First-principles data

Within DFT-r2SCAN, a defect pair of a silicon substitutional on germanium and a germanium-site vacancy in rutile germanium dioxide (charge -4, C1 but nearly Cs symmetry, local vibrational mode: the only one, mostly of atoms other than the defect's Si) (remark: its lab check passed, but had no case like this) is found to have a Δω_harm (²⁸Si→³⁰Si at defect Si) of -2.8 cm-1 and a Δω_harm (¹⁶O → ¹⁸O at an O site 1.66 Å from the defect Si) of -34.9 cm-1.
Within DFT-r2SCAN, a defect pair of a carbon antisite on the silicon site and the carbon self-interstitial in 4H-silicon carbide (4H polytype, charge +2, Cs symmetry, local vibrational mode: the highest of 5, shared by the defect's C and C) is found to have a ¹²C→¹³C isotope shift of the harmonic frequency with both defect C atoms substituted of -54.8 cm-1.
Within DFT-r2SCAN, a defect pair of substitutional indium and oxygen in an interstitial position in Si (silicon) (charge 0, Cs symmetry, local vibrational mode: the 2nd highest of 2, mostly of atoms other than the defect's O) is found to have a harmonic ¹⁶O → ¹⁸O isotope shift for the defect O atom of -2.1 cm-1.
Interstitial O next to interstitial O in β-Si3N4 in P63/m (charge 0, C1 symmetry, local vibrational mode: the highest of 2 found about its light atoms, mainly a stretch of N-N) was studied in DFT-r2SCAN (remark: further local modes may be missing), where its harmonic wavenumber shift Δν for ¹⁵N-for-¹⁴N substitution at the defect's nitrogen atom equals -29.0 cm-1 and its change in harmonic vibrational wavenumber when one ¹⁴N lying 1.24 Å from the defect's nitrogen is replaced by ¹⁵N equals -23.7 cm-1.
Within DFT-r2SCAN, hydrogen in an interstitial position in ordered Hf0.5Zr0.5O2 in Pc, monoclinic (polar orthorhombic phase, Hf and Zr in alternate (001) planes, charge +1, C1 symmetry, local vibrational mode: the 3rd highest of 3, a bend or wag of H across its bond to O) (remark: may lie within the host's longitudinal optical band) is found to have a Δω_harm (¹⁶O → ¹⁸O at an O site 0.97 Å from the defect H) of -2.2 cm-1.
Within DFT-r2SCAN, a defect pair of a boron substitutional on magnesium and an oxygen-site vacancy in MgO (magnesium oxide) (charge +3, Cs symmetry, local vibrational mode: the 2nd highest of 4) (remark: its lab check passed, but had no case like this) is found to have a change in harmonic wavenumber when the defect's boron-11 atom is replaced by boron-10 of 41.1 cm-1.
Within DFT-r2SCAN, a defect pair of a lithium substitutional on zinc and hydrogen in an interstitial position in ZnO (zinc oxide) (charge 0, C3v symmetry, local vibrational mode: the 2nd highest of 5, a bend or wag of H across its bond to O, 2-fold degenerate) is found to have an isotope shift Δω of the harmonic mode frequency for the ⁶Li defect relative to the ⁷Li defect of 9.6 cm-1.
Si on Hf's site next to Sr on Hf's site in monoclinic HfO2 in P21/c (charge -2, C1 symmetry, local vibrational mode: the 3rd highest of 3) was studied in DFT-r2SCAN (remark: its lab check passed, but had no case like this; may lie within the host's longitudinal optical band), where its Δω_harm (²⁸Si→³⁰Si at defect Si) equals -6.5 cm-1.
Within DFT-r2SCAN, a defect pair of a boron substitutional on silicon and a fluorine substitutional on oxygen in α-quartz silica in P3221, trigonal (charge 0, C1 symmetry, local vibrational mode: the 4th highest of 5, mainly a stretch of Si-F, in a phonon gap) (remark: its lab check passed, but had no case like this) is found to have a ²⁸Si→³⁰Si isotope shift of the harmonic frequency for one Si atom 1.58 Å from the defect's F of -13.6 cm-1.
Si on Ga's site next to a vacancy of O in InGaZnO4 in P2/m (Ga and Zn ordered in rows, charge +1, C1 but nearly Cs symmetry, local vibrational mode: the 3rd highest of 4) was studied in DFT-r2SCAN (remark: its lab check passed, but had no case like this), where its Δω_harm (²⁸Si→³⁰Si at defect Si) equals -12.2 cm-1.
Within DFT-r2SCAN, a defect pair of a hafnium substitutional on gallium and hydrogen in an interstitial position in β-gallium oxide (charge 0, at a 6-fold site of Ga, Cs symmetry, local vibrational mode: the highest of 3) is found to have a deuterium isotopic shift Δν in the harmonic approximation (D substituted for the defect H) of -420.4 cm-1 and a H/D wavenumber ratio in the harmonic approximation on deuteration of the defect of 1.376.
Boron in an interstitial position in zinc-blende Si0.5Ge0.5 (an ordered alloy, charge -1, Cs symmetry, local vibrational mode: the highest of 5 found about its light atoms) was studied in DFT-r2SCAN (remark: the defect has a further local mode, which wasn't calculated; may depend on the cell's size and k-points), where its change in harmonic wavenumber when the defect's boron-11 atom is replaced by boron-10 equals 27.9 cm-1 and its ²⁸Si→³⁰Si isotope shift of the harmonic frequency for one Si atom 2.06 Å from the defect's B equals -1.6 cm-1.
Within DFT-r2SCAN, C on O's site next to interstitial H in alpha-Al2O3 in R-3c (charge -1, C1 symmetry, local vibrational mode: the highest of 4, mainly a stretch of C-H) is found to have a deuterium isotopic shift Δν in the harmonic approximation (D substituted for the defect H) of -861.2 cm-1, a H/D wavenumber ratio in the harmonic approximation on deuteration of the defect of 1.367 and a Δω_harm (¹²C→¹³C at defect C) of -8.2 cm-1.
A defect pair of a scandium substitutional on gallium and hydrogen in an interstitial position in GaN (gallium nitride) (charge +1, Cs symmetry, local vibrational mode: the 5th highest of 5, mostly of atoms other than the defect's H, in a phonon gap) was studied in DFT-r2SCAN (remark: its lab check passed, but had no case like this), where its isotopic shift in harmonic frequency on replacing ¹⁴N with ¹⁵N at a site 1.02 Å from the defect's H equals -12.1 cm-1.
C on O's site in bixbyite In2O3 in Ia-3 (charge +2, C1 symmetry, local vibrational mode: the 3rd highest of 3) was studied in DFT-r2SCAN (remark: its lab check passed, but had no case like this), where its Δω_harm (¹²C→¹³C at defect C) equals -6.5 cm-1.
Hydrogen in an interstitial position in rhombohedral lanthanum aluminate in R-3c, rhombohedral (charge +1, C1 symmetry, local vibrational mode: the highest of 3, mainly a stretch of O-H) was studied in DFT-r2SCAN (remark: rough, as the stretch pulls hard on its neighbours), where its deuterium isotopic shift Δν in the harmonic approximation (D substituted for the defect H) equals -891.7 cm-1, its H/D wavenumber ratio in the harmonic approximation on deuteration of the defect equals 1.372 and its Δω_harm (¹⁶O → ¹⁸O at an O site 0.98 Å from the defect H) equals -11.1 cm-1.
Within DFT-r2SCAN, a defect pair of a scandium substitutional on zirconium and hydrogen in an interstitial position in m-zirconia (charge 0, C1 symmetry, local vibrational mode: the 3rd highest of 3, a bend or wag of H across its bond to O) (remark: may lie within the host's longitudinal optical band) is found to have a Δω_harm (¹⁶O → ¹⁸O at an O site 0.98 Å from the defect H) of -2.4 cm-1.
Within DFT-r2SCAN, N on Ge's site next to Si on Ge's site in diamond-cubic Ge in Fd-3m (at the measured lattice, charge 0, Cs symmetry, local vibrational mode: the 5th highest of 5) is found to have a harmonic wavenumber shift Δν for ¹⁵N-for-¹⁴N substitution at the defect's nitrogen atom of -1.9 cm-1 and a Δω_harm (²⁸Si→³⁰Si at defect Si) of -6.3 cm-1.
A defect pair of substitutional arsenic and substitutional nitrogen in C (carbon) in Fd-3m, cubic (charge 0, Cs symmetry, local vibrational mode: the only one found about its light atoms) was studied in DFT-r2SCAN (remark: further local modes may be missing), where its harmonic wavenumber shift Δν for ¹⁵N-for-¹⁴N substitution at the defect's nitrogen atom equals -24.2 cm-1.
A defect pair of a phosphorus substitutional on silicon and hydrogen in an interstitial position in hafnon (hafnium silicate) (charge 0, Cs symmetry, local vibrational mode: the highest of 6, mainly a stretch of P-H) was studied in DFT-r2SCAN (remark: rough, as the stretch pulls hard on its neighbours), where its deuterium isotopic shift Δν in the harmonic approximation (D substituted for the defect H) equals -744.2 cm-1 and its H/D wavenumber ratio in the harmonic approximation on deuteration of the defect equals 1.397.
A defect pair of a nitrogen substitutional on tellurium and hydrogen in an interstitial position in ZnTe (zinc telluride) (charge 0, C3v symmetry, local vibrational mode: the 2nd highest of 5, a bend or wag of H across its bond to N, 2-fold degenerate) was studied in DFT-r2SCAN, where its deuterium isotopic shift Δν in the harmonic approximation (D substituted for the defect H) equals -214.2 cm-1, its H/D wavenumber ratio in the harmonic approximation on deuteration of the defect equals 1.333 and its harmonic wavenumber shift Δν for ¹⁵N-for-¹⁴N substitution at the defect's nitrogen atom equals -2.2 cm-1.